First-principles data

GeSnO4 (F-43m); PBE+SOC; me* 0.30 m₀
tetragonal germanium(IV) oxide; DFT-PBE; me* 0.23 m₀
Cu2Al2S3Se (C2); DFT-PBEsol; me* 0.19 m₀
monoclinic HfO2 (P21/c), at 9 GPa; DFT-PBEsol; me* 1.30 m₀
trigonal Ga3InSSe3 (P3m1), +0.5% [0001] uniaxial strain; r2SCAN+rVV10; me* 0.15 m₀
tetragonal Hf2O8SiZr (I-4m2); vdW-DF-cx; me* 0.58 m₀
rhombohedral AuC2N2Na (R-3); LAK; me* 0.30 m₀
orthorhombic Ge3O8Si (Cmmm), +1.5% equibiaxial strain in (001), other strain components zero; DFT-PBE; me* 0.24 m₀
cubic Ge5N8Si (F-43m); GLLB-SC; me* 0.42 m₀
rhombohedral GeMgO6SnZn (R3), P = 6 GPa; DFT-PBEsol; me* 0.26 m₀
monoclinic HfMoO5 (Pm); PW91 (remark: doubtful); me* 0.77 m₀
h-boron nitride, ε_biax = +3% in the (0001) plane; DFT (LDA); me* 0.50 m₀
monoclinic O8P2Zn3 (C2/c); DFT-PBE; me* 0.45 m₀
orthorhombic Ba3O9Ti2Zr (Cmm2); GLLB-SC; me* 0.85 m₀
rhombohedral Al3As4Ga2Sb (R3m); PBEsol+D3 (remark: doubtful: the gap is so narrow that the bands may be inverted); me* 0.06 m₀
rocksalt lithium chloride (Fm-3m), P = 1.5 GPa; DFT (LDA); me* 0.41 m₀
tetragonal ILiO4 (I41/a); DFT-r2SCAN; me* 0.67 m₀
triclinic CdGe2Mg3N8Si2 (P1), at the lattice parameters of Mg3ZnGe2Si2N8; mBJ; me* 0.36 m₀
trigonal Cu2GaInO4 (P-3m1); DFT-PBE; me* 0.45 m₀
cubic HfMg2O6Zr (Fm-3m); DFT-PBE; me* 0.24 m₀
CsLiZnF4 (P4/mmm), at 4 GPa; PBE+D3; me* 0.54 m₀
InAlN2 (Pmn21), -3% biaxial strain in the (001) plane; PBE+D3(BJ); me* 0.19 m₀
orthorhombic CdInO4Sc (Imma), -3% [100] uniaxial strain; DFT-r2SCAN; me* 0.29 m₀
LaLuO3 (P3m1); rSCAN; me* 1.17 m₀